Simulation summary

Mo/Ta(7 ML)/Mo heterostructure with all layers bcc (110), listed from the bottom up, strained by up to 3.1%, close-packed rows parallel; GGA-PBEsol (remark: the same calculation in r2SCAN missed its lab check; an idealized interface); interfacial adhesion energy between the Ta and the upper Mo 6.14 J m-2
fcc-Cu(111)/hcp-Ru(0001) heterointerface, listed from the bottom up, matched at 13:12 surface cells, strained by up to 1.4%, each crystal's close-packed rows turned from the last one's by 16°; RPBE (remark: the same calculation in r2SCAN missed its lab check; an idealized interface); work of adhesion between the lower Cu and the upper Ru 2.57 J m-2